{"formula": "hexagonal YHf2Cu6", "sg": "P6/mmm", "xc": "DFT (r2SCAN)", "computed band gap [eV]": 0.00}
{"formula": "tetragonal Sr2YPd4Sn3", "sg": "P-4m2", "xc": "DFT (r2SCAN)", "absorptive part of the interband relative permittivity at 0.5 eV": 59, "absorptive part of the interband relative permittivity at 0.75 eV": 45, "absorptive part of the interband relative permittivity at 1 eV": 31, "absorptive part of the interband relative permittivity at 1.25 eV": 23, "absorptive part of the interband relative permittivity at 1.5 eV": 21, "absorptive part of the interband relative permittivity at 2 eV": 9.5}